Simulation summary

When Co2ScC in P6_222 is calculated with DFT (r2SCAN), the log moment slope with log volume is 3.73 and the hydrostatic bulk modulus is 187 GPa.
We ran DFT (r2SCAN) on LaZn4Ga2 in Cmmm and found that its colour CIELAB (L*) is 83, its colour CIELAB (a*) is 2, its colour CIELAB (b*) is 0.00 and its colour CIELAB (C*) is 2.
When Pb2TlRbF6 in Amm2 is calculated with hybrid DFT (HSE06), the calculated band gap is 4.20 eV.
When Se in C2/m is calculated with r2SCAN+rVV10, the electrons per atom (filled shells, Se 4p) is 4.0 and the band centre from the valence band top (filled shells, Se 4p) is -3.77 eV.
When PdPbCl4 in I-4m2 is calculated with r2SCAN+rVV10, the calculated band gap is 1.46 eV.
We ran DFT (r2SCAN) on Ti2MoSi in P4/mmm and found that its colour CIELAB (L*) is 80, its colour CIELAB (a*) is 1, its colour CIELAB (b*) is 1 and its colour CIELAB (C*) is 2.
We ran DFT (r2SCAN) on ordered Mg7Hf0.5Zr0.5 in Pm and found that its shear modulus is 25.9 GPa, its Young's modulus is 65.4 GPa, its Poisson ratio is 0.27, its density is 2.83 g/cm³, its hydrostatic bulk modulus is 46.6 GPa and its universal anisotropy index is 2.3.
We ran r2SCAN+U on Ni3Mo2O11Te in C2/m and found that its bulk modulus is 106 GPa.
We ran DFT (r2SCAN) on Pt4PdBa2As3 in P-4m2 and found that its energy of formation is -0.74 eV per atom.
When InPd2Ce2 in P4/mbm is calculated with DFT (r2SCAN), the mean Bader basin volume (Ce) is 21.1 Å³, the mean Bader basin volume (Pd) is 23.9 Å³ and the mean Bader basin volume (In) is 27.8 Å³.
We ran DFT (r2SCAN) on SnCoS in Pmn2_1 and found that its shear modulus is 72.5 GPa, its Young's modulus is 180 GPa, its Poisson ratio is 0.24, its density is 6.97 g/cm³, its hydrostatic bulk modulus is 116 GPa and its universal anisotropy index is 0.78.
When CsAlVF6 in Imma is calculated with r2SCAN+U, the electron mass (along a) is 0.48 m_e, the electron mass (along c) is 0.50 m_e and the electron mass (along b) is 0.51 m_e.